Calculated properties

According to r²SCAN+rVV10, Cr (100) on top of CaO (100) (remark: this method failed a lab check: work of separation) has a work of separation per unit area of 0.721 J/m².